We ran r2SCAN on Ta₂Ge (space group I4/mcm) and found that its density is 14.37 g/cm³, its energy above competing phases is 59 meV/atom, its cohesive energy is 6.93 eV/atom and its states at Fermi level is 0.59 per eV per atom.

When a monoclinic ZrSe₃(001)/rhombohedral IrF₃(011̄2) stack is calculated with r2SCAN+rVV10, the work of separation is 0.699 J/m², the shortest distance across is 2.46 Å and the interface dipole is -2.70 eV.

We ran r2SCAN+rVV10 with HSE06 band edges on the cubic Gd₃Ga₅O₁₂(110)/SiC(110) (F4̄3m) interface (remark: 4f levels left out) and found that its valence offset (film less substrate) is -2.37 eV and its conduction offset (film less substrate) is 0.601 eV.

We ran r2SCAN on Ni₄Zn₃Al₆Si (space group P6₃/mmc) and found that its density is 5.53 g/cm³, its energy above competing phases is 84 meV/atom, its cohesive energy is 3.89 eV/atom and its states at Fermi level is 0.28 per eV per atom.